crystal & symmetry & theory & result \\
\hline
CsEuMnO3 & Cmcm & r²SCAN+U & largest spin moment within a sphere 6.10 μB; best other order less best altermagnet -24 meV per magnetic atom \\
Mg$_3$(AsO$_4$)$_2$ (magnesium arsenate) & P2$_1$/c & r²SCAN & nearest neighbours (As–O) 1.67 Å; nearest neighbours (Mg–O) 1.97 Å \\
GdOsB$_2$ & Pnma & r²SCAN & volume 12.6 Å³/atom \\
Mg$_2$TaIr$_3$ & Cmmm & r²SCAN & interband ε2 (0.5 eV) 54; interband ε2 (0.75 eV) 40; interband ε2 (1 eV) 36; interband ε2 (1.25 eV) 31; interband ε2 (1.5 eV) 27; interband ε2 (2 eV) 20 \\